[AK13] Rb4ZnSb2 (R-3m): harmonic average of the effective mass of holes over crystal directions = 3.448 m₀
[PBEsol] Zn₃HgS₃Se (Pm, No. 6): volume = 21.4 Å3/atom
[r2SCAN] hcp palladium (P6₃/mmc, No. 194) (remark: without LO-TO splitting): highest optical phonon frequency at Γ = 213 cm^-1
[HSE06+BSE] Fr2AgBiCl6 (Fm-3m): ground-state direct-exciton binding energy = 0.724 eV, EX (lowest bright state) = 3.352 eV, RI at 589 nm (incl. excitons) = 2.193
[r2SCAN] Cd8Al (I4/mmm): volume = 21.2 Å3/atom
[MS1] CsC₂O₂ (C2/m, No. 12), uniaxial strain ∥ [010]: +1.2% (remark: doubtful: it relaxed to a cell whose proportions differ from the given one's by over 8%): strain energy = 0.086 meV atom⁻¹, axial stress under uniaxial loading (tensile positive) = 0.267 GPa
[TASK] Hg4CdS5 (I-4m2): harmonic average of the effective mass of holes over crystal directions = 0.201 m₀
[r2SCAN] Cs₂SnSb₂ (Ibam, No. 72): electron effective mass = 1.02 m₀